We ran DFT-HSE06 on Ca at the Hf position in ordered Hf0.5Zr0.5O2 (space group Cmmm) (Δμi = 0 for all elements, relative to the elemental phases) (remark: a hybrid suits this metal reservoir poorly; not checked against measurements) and found that its ΔHf (EF = E_VBM + Eg/2) is 3.52 eV, its most stable charge state with the Fermi level at midgap is -2 e, its formation energy at the VBM for charge state +1 is 6.84 eV and its formation energy at the VBM for charge state -2 is 8.87 eV.
We ran DFT-HSE06 on Zn in an interstitial position in Bi3SbTe6 (space group R-3m) (ordered alloy, elemental reference states for all atomic chemical potentials) (remark: a lower state may be missing; not checked against measurements) and found that its ΔHf (EF = E_VBM + Eg/2) is -0.09 eV, its most stable charge state with the Fermi level at midgap is 2 e, its formation energy at the VBM for charge state +2 is -0.81 eV and its formation energy at the VBM for charge state 0 is 0.23 eV.
We ran r2SCAN+rVV10 with HSE06 band edges on Ag at the Ge position in ordered GeSe0.75S0.25 (space group P-1) (ordered alloy, Wyckoff position 2i, coordination 1 S + 2 Se, d_avg = 2.53 Å, Δμ = 0 relative to the pure elements) (remark: not checked against measurements) and found that its ΔHf (EF = E_VBM + Eg/2) is 0.27 eV and its most stable charge state with the Fermi level at midgap is -1 e.
We ran DFT-HSE06 on Li in an interstitial position in normal spinel magnesium aluminate (Δμi = 0 for all elements, relative to the elemental phases) (remark: a lower state may be missing; not checked against measurements) and found that its ΔHf (EF = E_VBM + Eg/2) is 0.45 eV, its most stable charge state with the Fermi level at midgap is 1 e and its formation energy at the VBM for charge state +1 is -3.14 eV.
We ran rev-vdW-DF2 with HSE06 band edges on Ta on Ba's site in rhombohedral BaTiO3 (space group R3m) (with the pure elements as reservoirs) (remark: not checked against measurements) and found that its ΔHf (EF = E_VBM + Eg/2) is 1.27 eV and its most stable charge state with the Fermi level at midgap is 3 e.
When F at the O position in rhombohedral perovskite lanthanum aluminate (Δμi = 0 for all elements, relative to the elemental phases) is calculated with r2SCAN with HSE06 band edges (remark: not checked against measurements), the ΔHf (EF = E_VBM + Eg/2) is -0.86 eV and the most stable charge state with the Fermi level at midgap is 1 e.
When Pb at the Cd position in wurtzite cadmium sulfide (Δμi = 0 for all elements, relative to the elemental phases) is calculated with DFT-HSE06 (remark: not checked against measurements), the ΔHf (EF = E_VBM + Eg/2) is 1.25 eV, the most stable charge state with the Fermi level at midgap is 0.00 e, the formation energy at the VBM for charge state +2 is -0.09 eV, the formation energy at the VBM for charge state +1 is 0.39 eV and the formation energy at the VBM for charge state 0 is 1.25 eV.
We ran r2SCAN+rVV10 with HSE06 band edges on Si in an interstitial position in sphalerite-type cadmium telluride (under the most favourable growth conditions for the dopant, Δμ_Si = 0 eV relative to the elemental phase) (remark: a lower state may be missing; not checked against measurements) and found that its ΔHf (EF = E_VBM + Eg/2) is 2.79 eV.
We ran rev-vdW-DF2 with HSE06 band edges on Re at the Bi position in α-bismuth telluride (Δμi = 0 for all elements, relative to the elemental phases) (remark: not checked against measurements) and found that its ΔHf (EF = E_VBM + Eg/2) is 2.62 eV and its most stable charge state with the Fermi level at midgap is 1 e.
When Ti at the Mg position in ordered Mg0.5Zn0.5Se (space group P-4m2) (ordered alloy, elemental reference states for all atomic chemical potentials) is calculated with rev-vdW-DF2 with HSE06 band edges (remark: not checked against measurements), the ΔHf (EF = E_VBM + Eg/2) is 1.07 eV and the most stable charge state with the Fermi level at midgap is 1 e.
We ran DFT-HSE06 on Li on Sb's site in stibnite Sb2S3 (space group Pnma) (on the 4c site with 6 S neighbours at a mean 2.84 Å, with the pure elements as reservoirs) (remark: a lower state may be missing; not checked against measurements) and found that its ΔHf (EF = E_VBM + Eg/2) is -1.56 eV, its most stable charge state with the Fermi level at midgap is -2 e, its formation energy at the VBM for charge state 0 is -0.84 eV and its formation energy at the VBM for charge state -2 is 0.28 eV.
We ran rev-vdW-DF2 with HSE06 band edges on I on Se's site in MgZn7Se8 (space group F-43m) (an ordered alloy, on the 16e site with 4 Zn neighbours at a mean 2.47 Å, with the pure elements as reservoirs) (remark: not converged with the cell's size; not checked against measurements) and found that its ΔHf (EF = E_VBM + Eg/2) is 0.75 eV and its most stable charge state with the Fermi level at midgap is 1 e.